Computed values

Formula; Space group; System; Functional; Result
Au2PdLa3Mg3(10-10) surface; P-62m, #189; 13.4 Å thin film; r2SCAN; surface energy 1.07 J/m²
CsSiTe3; Cc, #9; -; HSE06; "calculated widest gap near the Fermi level 1.955 eV; calculated gap between filled and empty levels 1.955 eV"
In2AlGa2As4Bi; C2221, #20; -; r2SCAN; volume 26.8 Å³ per atom
In2Ga3N5; I-4m2; P substituting for N (site 2 of 3), 1 in 25; MACE-MPA-0 (machine-learned potential); substitution energy 1.01 eV